With BEEF-vdW on rev-vdW-DF2 geometries, we obtain for an ordered monolayer of the phosphonic acid C6H7O3P (R-PO(OH)2 → RPO3H* + ½ H2, R = phenyl) on bare Cu(100) (5.26 molecules per nm², 2 per cell) (remark: not checked against measurements; a proton has passed between the heads, so the equation gives their average form) a reaction energy per molecule (from the uncoated surface and the gas, negative if favourable) of -0.88 eV.
With DD-r²SCAN, we obtain for a vacancy of Si in zinc-blende SiGe (space group F-43m) (an ordered alloy, net spin 3 μB at charge -1 and 2 μB at charge -2) (remark: the spin is unsure) a mass-weighted displacement ΔQ between the charge states (-1/-2) of 3.18 amu^½ Å and a largest displacement of an atom between the charge states (-1/-2) of 0.15 Å.
Calculations on Al(NMe2)3 adsorbed on bare Ir(111) (coverage 0.98 per nm², intact) with r²SCAN+rVV10 yield a net Bader charge on the adsorbate of 0.59 e and a work function change on adsorption of -1.41 eV.
With ωB97M-V/C-PCM//B3LYP-D4 with no outer waters and a literature proton hydration energy, we obtain for the aqueous deprotonation reaction [FeF(H₂O)₅]⁺ → [FeF(OH)(H₂O)₄] + H⁺ (remark: the same calculation in ωB97M-V/SMD missed its lab check) a pKa at 25 °C of 8.9.
With DFT-PBEsol, we obtain for antipolar orthorhombic (Pbca) ZrO2 with Gd on 6.25% of the cation sites and compensating vacancies on 1.56% of the O sites (clamped to the polar phase's (001) plane at -3% biaxial strain, in its own lowest orientation, one quasi-random Zr30Gd2O63 cell) (remark: not checked against measurements) a shortest edge of the pseudocubic cell of 4.924 Å, a middle edge of the pseudocubic cell of 5.104 Å and a longest edge of the pseudocubic cell of 5.315 Å.
Calculations on antimony interstitial in amorphous Si₃N₄ (0 charge state, average over supercells) with HSE06 on r²SCAN geometries (remark: not checked against measurements; a learned potential made the glass; a saddle is unconfirmed; the guest binds to a flaw of the glass in some cells; a lower path may be missing) yield a barrier to migrate 10 Å from its lowest site of 5.50 eV.
With PBE0-D3(BJ), we obtain for gaseous LaCp3(PMe3) a dipole moment of 4.24 D, a HOMO energy of -5.65 eV, a calculated HOMO-LUMO gap of 5.17 eV, a zero-point energy of 957.4 kJ/mol, a standard entropy at 298 K of 646 J/(mol K) and a harmonic wavenumber of the strongest infrared band of 772 cm-1.
With DFT-r2SCAN, we obtain for the N_i–N_i defect pair in hexagonal Ru (space group P6₃/mmc) (cell with 96 lattice sites, solute–solute distance 3.54 Å, 1 bridging host atom, both N atoms 6-fold coordinated to Ru) (remark: not checked against measurements) a binding energy (positive if they attract) of -0.140 eV.
Calculations on Si adatom on Rh(111) precovered with 10.2 Si atoms per nm² (cell cross-section 1.57 nm^2) with optB88-vdW//rev-vdW-DF2 (remark: the same calculation in rev-vdW-DF2 missed its lab check on clean surfaces; the surface itself rearranges; an adsorbed state may be short-lived) yield a formation energy (against SiH4(g) and H2(g)) of -0.51 eV.
Calculations on an O atom (bonded to 3 In and 1 Ga at 1.82 to 2.49 Å) in amorphous indium gallium oxide with an atomic In:Ga ratio of 1:2 (undefected host, quenched structure no. 1) with DFT-r2SCAN (remark: such values missed their lab check; a learned potential made the glass) yield a quadrupole coupling C_Q of ¹⁷O of -1.51 MHz and a field-gradient asymmetry η of 0.41.
With DD-PBE0 on HSE06 geometries, we obtain for a complex of substitutional F on the O site and a H interstitial in alpha-Al₂O₃ (space group R3̄c) (charge +1, spin 1/2, about C1 symmetry, nucleus: O with 4 Al at 1.86 to 2.00 Å and 1 H at 2.00 Å, 2.0 Å from the atom with the most spin) (remark: this charge is never the stable one) an isotropic ¹⁷O hyperfine coupling a of -49.7 MHz, an axial ¹⁷O hyperfine coupling b (A∥ = a + 2b) of -12.1 MHz, a quadrupole coupling eQVzz/h of ¹⁷O of 2.27 MHz and a net spin on the atom (in its Voronoi cell) of 0.066 electrons.
Calculations on the aqueous cleavage of the Si-Si bond of Si(OH)3-SiH3 (a cluster model of silicon) by HCl (3 further explicit waters, etchant at 1 mol/L, its parts already together, direct path with no adduct) with LC-ωPBE-D3(BJ)/SMD//B3LYP-D4 (remark: this method missed its lab check; the change with temperature is unreliable) yield a log10 of the Eyring rate per bond in s⁻¹ (80 °C, 1 mol/L of preassociated etchant) of -8.1.
Calculations on an O atom (bonded to 2 Si at 1.58 to 1.80 Å with an angle of 132°; 0.0 Å from the defect's centre; 5.8 Å into the amorphous SiO2 from the interface) at an O dangling bond (backed by one Si) (charge -1; 5.8 Å into the amorphous SiO2 from the interface) in a stack of SiO₂/Si(110) stack with HSE06 ΔSCF (remark: atoms' shifts narrowly missed their lab check; one small model of the interface; atoms move off their sites) yield a core-level O 1s binding-energy shift (relative to the same atom without the defect) of -2.84 eV.
Calculations on an O atom (in C2H5O; bonded to C, and to 2 Zn of the surface) of reacted Si(OEt)4 (split into C6H15O3Si (on O and Zn) and C2H5O (on Zn)) on bare amorphous InGaZnO4 (coverage 0.86 per nm²) with PBEsol ΔSCF on r²SCAN+rVV10 geometries (remark: its lab check passed, but had no case like this; one small patch, and a learned potential made the glass; other products may be lower) yield a core-level O 1s binding energy (from the vacuum level of the adsorbate-free surface, calibrated to one measured line) of 537.08 eV and a core-level O 1s binding-energy shift (relative to the substrate's own line) of 1.00 eV.
Calculations on the product complex for the gas-phase abstraction reaction MoCl₅ + CH₃ → MoCl₄ + CH₃Cl (S = 1) with PBE0-D3(BJ)//ωB97X-D3(BJ) (remark: not checked against measurements) yield an enthalpy at 298 K relative to the separated reactants of -204.6 kJ/mol.
With PBEsol on HSE06 geometries, we obtain for Mg on In's site in bixbyite In2O3 (space group Ia-3) (charge +1, spin 1, on the In site with 6 O at a mean 2.19 Å, about C1 symmetry, nucleus: In with 6 O at 2.13 to 2.20 Å, 2.2 Å from the atom with the most spin) (remark: a lower, rearranged state exists; the isotropic part lacks core polarization) an isotropic ¹¹⁵In hyperfine coupling a of -53.8 MHz and an axial ¹¹⁵In hyperfine coupling b (A∥ = a + 2b) of -1.05 MHz.